DFT results

WTaN2 in P3m1, under biaxial strain of -0.8% in the (0001) plane by PBE -> volume per atom 12 Å³/atom
WMo3N2 in Imm2 by PET-MAD-S 1.6 (machine-learned potential) -> volume per atom 12 Å³/atom